Task: estimate the r2SCAN result for S3Sc2 (C2/m, #12) (at T = 300 K).
Answer: cubic-to-harmonic force ratio in percent at classical thermal displacements 17, Γ_4ph as a percentage of Γ_total for heat-carrying phonons 4 and percentage contribution of tunneling to thermal conductivity 4

Task: estimate the r2SCAN result for pyrite-type O2Pb (at T = 600 K).
Answer: cubic-to-harmonic force ratio in percent at classical thermal displacements 24, Γ_4ph as a percentage of Γ_total for heat-carrying phonons 24 and percentage contribution of tunneling to thermal conductivity 22